Simulation summary

Formula	Space group	Functional	Calculated band gap [eV]	lab value
KScSiS4	P21, #4	HSE06	3.38	-
Li5Ni4CoO10	C2/m	HSE06	0.49	-
WPd4Pt	P2/m, #10	r2SCAN	0.00	-
RbAg3ZrSe4	P-43m, #215	HSE06	2.11	-
AgHgInBr4	C2/m, #12	r2SCAN+rVV10	2.07	-
LaB12H12	P31c, #159	r2SCAN	0.08	-
C8H12I2	C2/c	HSE06	4.08	-
SrPbSiS4	P21/m, #11	r2SCAN+rVV10	2.88	-
CoSCl	C2/m, #12	HSE06	2.43	-
Ba2Mg2Sb3	C2/m, #12	HSE06	0.72	-
weberite-type La3NbO7	Pnma, #62	HSE06	4.48	La3NbO7 (phase not stated): band gap = 3.9 eV (powder)
PaNBr	R-3m, #166	HSE06	0.79	-
Ba3Se2Br2	C2/m, #12	HSE06	3.48	-
KFePaO5	C2/c, #15	HSE06	1.66	-
TlPaBr6	C2/m	HSE06	3.33	-
CsRb4F5	C2/m, #12	HSE06	7.51	-
CrUMoO6	P-31c, #163	HSE06	1.70	-
BiScIn2S6	P21/m	HSE06	2.48	-
CoO	R-3m	HSE06	3.48	-
BiMg2ScO6	R3, #146	HSE06	3.56	-
Tl2CuRhF6	Fm-3m, #225	HSE06	1.45	-
V5Ru4Ir	P4/mmm, #123	r2SCAN	0.00	-
V2Se3	P21/m, #11	HSE06	0.84	-
Na9CeSi4S12	C2, #5	HSE06	3.50	-
La5Os2O12	C2/m, #12	r2SCAN	0.39	-
RbPbPS4	P212121, #19	r2SCAN+rVV10	2.70	-
Ti2Co3Si2	R3m	r2SCAN	0.00	-
LiRu2(P2O7)2	P-1, #2	r2SCAN	0.00	-
RbY2Cu3S5	Cmcm, #63	HSE06	2.47	-
V4O5F7	P1, #1	HSE06	2.68	-
TaVO4	C2/m	HSE06	3.13	-
C8H8Br2O2	P21/c, #14	HSE06	4.08	-